Calculated properties

freestanding (110)-oriented ZrO2 thin film 8 cation layers thick, cut from the ferroelectric orthorhombic Pca2_1 phase, polar direction c, surface excess of 1 O per 37 Å² on each side, as peroxo species
functional: HSE06 on r2SCAN+rVV10 geometries
remark: not checked against measurements
surface energy σ (mean of both faces, relative to the crystal and free O2 at 0 K): 1.6 J m⁻²
ΔE vs. bulk m-phase (P21/c) and free O2 at 0 K: 524.5 meV per cation
E(parent bulk) − E(monoclinic P21/c bulk): 62.7 meV per cation
peroxide formation energy per added O, referenced to the clean slab and O2 (negative = exothermic): 0.147 eV
vacuum-level difference ΔE_vac between the two sides (absolute value): 0.00 eV
ionisation energy change ΔIE from the bare film (bulk band-edge reference, two-face average): 0.56 eV

antipolar o-HfO2 (011) film (Pbca, freestanding, 5 cation layers thick), indices based on a 10.0 × 5.2 × 5.0 Å unit cell, bare surfaces
functional: LDA on r2SCAN+rVV10 geometries
remark: not checked against measurements; it may have no barrier to the lower form; only metastable
surface energy σ (mean of both faces): 2.1 J m⁻²
relative energy with the bulk monoclinic (P21/c) phase set to zero: 959.8 meV per cation
vacuum-level difference ΔE_vac between the two sides (absolute value): 0.00 eV